Calculated properties

an O vacancy near the interface of amorphous La2O3 on amorphous SiO2, 3.1 Å into the amorphous La2O3 from interface 1, at a site bonded to 4 La by HSE06 (remark: one site in one model; a charge may be bound only by the small cell; this method missed its lab check) -> Hubbard U of the defect level, U_eff, with q = 0 as the middle charge state 0.25 eV
In-on-Hf substitutional defect near the amorphous HfO<sub>2</sub>/amorphous In<sub>2</sub>O<sub>3</sub> heterointerface, 0.4 Å from interface 1 in a-HfO<sub>2</sub>, coordinated by 6 O by r2SCAN (remark: one site in one model; involves a charge at which the stack's own anions bond to each other; not converged with the cell's size; the same calculation in HSE06 missed its lab check) -> Hubbard U of the defect level, U_eff, with q = 0 as the middle charge state -0.24 eV
a Si vacancy near the interface of SiO2 on 4H-SiC(11-20), 6.8 Å into the 4H-SiC from interface 1, at a site bonded to 4 C by TASK (remark: one site in one model; the same calculation in HSE06 missed its lab check) -> Hubbard U of the defect level, U_eff, with q = -2 as the middle charge state 0.48 eV, Hubbard U of the defect level, U_eff, with q = -3 as the middle charge state 0.46 eV
interstitial O atom near the interface of Al<sub>2</sub>O<sub>3</sub> with GaN(0001), GaN(000-1) N-face/amorphous Al<sub>2</sub>O<sub>3</sub>, interface 2, 2.9 Å into the Al<sub>2</sub>O<sub>3</sub>, bonds to 2 Al + 1 O (q = 0), to 4 Al (q = -2) by HSE06 (remark: one site in one model; its depth differs with its charge; this method missed its lab check) -> Hubbard U of the defect level, U_eff, with q = -1 as the middle charge state -0.51 eV